Computed values

[DFT (r2SCAN)] SiC (P63mc), S on C's site at the threading edge (a-type) dislocation, 4H polytype, Burgers vector 1/3⟨11-20⟩, line along [0001], glide plane (1-100), lowest core structure found, one defect per 10.1 Å of line (remark: this method missed its lab check in Si; may not be converged with the cell's size; a better reconstructed core would probably bind less): binding energy to the dislocation (positive if they attract, Fermi level at mid-gap, charge 0 at the core and +2 in the bulk) = 4.49 eV, binding energy to the dislocation (positive if they attract, charge +2) = 3.27 eV, binding energy to the dislocation (positive if they attract, charge +1) = 4.97 eV, binding energy to the dislocation (positive if they attract, charge 0) = 6.37 eV